Calculated properties

Formula & Space group & Case & Functional & Calculated smallest valence-to-conduction band gap at the same k-point [eV] \\
\hline
yttrium zirconate (Y₂Zr₂O₇) & C2/m, no. 12 & (010) slab, film thickness 9.4 Å & DFT (LDA) & 3.738 \\